low-density a-InGaZnO$_{4}$ model with ρ = 5.53 g·cm⁻³, O atom (of a hydroxyl; neighbours Ga at 1.95 Å (which has 4 O), Zn at 1.98 Å (4 O); H at 1.002 Å; 1.0 Å from the defect) at interstitial H (charge +1; as a hydroxyl; nearest metals Ga at 2.3 Å, Zn at 2.3 Å, Zn at 2.7 Å, Ga at 2.8 Å and In at 3.0 Å), broadened by 1 eV, energy scale aligned to the experimental peak of ZnO | r2SCAN with half a core hole (remark: not checked against measurements; a learned potential made the glass) | O K-edge absorption cross section at the 1st of 2 peaks: 1.26 Mb | oxygen K-edge photoabsorption cross section at peak 2 of 2: 1.53 Mb